Computed values

We ran r²SCAN on YFe4Zn (F-43m) and found that its nearest neighbours (Fe–Fe) is 2.50 Å, its nearest neighbours (Fe–Zn) is 2.94 Å and its nearest neighbours (Y–Fe) is 2.94 Å.
When Zr5TaSb2 (No. 140) is calculated with r²SCAN, the quadrupole coupling size (Sb) is 171 MHz and the highest NQR line (Sb) is 45.5 MHz.
We ran r2SCAN+rVV10 on C14H16N2 (No. 14) and found that its electron mass (at 32° from the normal to the bc plane) is 2.8 m_e, its electron mass (along b) is 4.5 m_e and its electron mass (at 7° from [101]) is 5.1 m_e.
When cubic Cu2O(SeO3) is calculated with r2SCAN shifted to the HSE06 gap, the onset of direct absorption at 10 per μm is 3.76 eV, the direct absorption at 589 nm is 0.00 per μm and the efficiency of an ideal solar cell 0.5 μm thick by direct absorption is 0.7 %.
We ran r2SCAN+rVV10 on Ba2LaGeS5 (No. 36) and found that its plasma frequency is 2.32 eV, its rms Fermi velocity is 12.1 ×10⁵ m/s, its resistivity times mean free path is 109 ×10⁻¹⁶ Ω m², its lowest plasma frequency is 0.09 eV, its highest plasma frequency is 4.02 eV and its resistivity times mean free path along best axis is 36.6 ×10⁻¹⁶ Ω m².
We ran r2SCAN+rVV10 on Sn2ClF3 (P21/m) and found that its mean electron effective mass is 0.64 m_e.
We ran r²SCAN on LaSbO3 (No. 160) and found that its calculated band gap is 3.97 eV.
We ran r²SCAN on Pb2ZnSi2O7 (P-421m) and found that its mean Bader charge (Pb) is 1.47 e, its mean Bader charge (Zn) is 1.36 e, its mean Bader charge (Si) is 3.31 e and its mean Bader charge (O) is -1.56 e.